Simulation summary

the electron-induced loss of a singly charged chlorine cation from gas-phase SnHCl leaving neutral SnH and 2 free electrons was studied in ωB97M-V//ωB97X-D3(BJ) (remark: not checked against measurements), where its thermochemical threshold energy at 0 K equals 16.83 eV.
Within ωB97M-V//ωB97X-D3(BJ), the gas-phase dissociative electron attachment e⁻ + Bi(OtBu)3 → Bi(OtBu)2 + OtBu⁻ (remark: not checked against measurements) is found to have a thermochemical threshold energy at 0 K of 1.06 eV.
electron-impact dissociative attachment of InF2Cl gas forming InFCl and F⁻ was studied in ωB97M-V//ωB97X-D3(BJ) (remark: not checked against measurements), where its thermochemical threshold energy at 0 K equals 1.10 eV.
the gas-phase dissociative ionization e⁻ + Sn(iPr)(NMe2) → Sn(NMe2) + iPr⁺ + 2 e⁻ was studied in B2GP-PLYP-D3(BJ)//ωB97X-D3(BJ) (remark: not checked against measurements), where its thermochemical threshold energy at 0 K equals 9.40 eV.